crystal; functional; remark; result
Fm-3m RbF(100)/I41/a SrZnF4(001) stack; r2SCAN+rVV10; -; "work of interfacial separation 0.594 J/m2; shortest interfacial contact distance 2.43 Å; interface dipole -1.83 eV"
Fm-3m Au(111)/F-43m BAs(111)B stack, fit 2; r2SCAN+rVV10; this method failed a lab check: work of separation; work of interfacial separation 1.77 J/m2
P63/mmc Sr(10-10) on Fm-3m SrS(100); r2SCAN+rVV10; this method failed a lab check: work of separation; work of interfacial separation 0.514 J/m2
Fm-3m KBr(100)/Fm-3m LuN(100) stack; r2SCAN+rVV10; -; "work of interfacial separation 0.330 J/m2; shortest interfacial contact distance 3.18 Å; interface dipole -0.956 eV"
P-3m1 Ag2F(01-11)/Fm-3m Na2Te(110) stack; r2SCAN+rVV10; this method failed a lab check: work of separation; work of interfacial separation 0.906 J/m2
R-3c RhF3(01-12)/R-3c Al2O3(01-12) stack; r2SCAN+rVV10; -; "work of interfacial separation 1.77 J/m2; shortest interfacial contact distance 1.72 Å; interface dipole 2.19 eV"
I41/amd TiO2(112) on P-31m BaSb2O6(10-12), fit 2; r2SCAN+rVV10; -; "work of interfacial separation 1.13 J/m2; shortest interfacial contact distance 1.92 Å; interface dipole 1.02 eV"
P4/nmm ZrSiS(001)/P42/nmc ZrO2(001) stack; r2SCAN+rVV10; this method failed a lab check: work of separation; work of interfacial separation 1.91 J/m2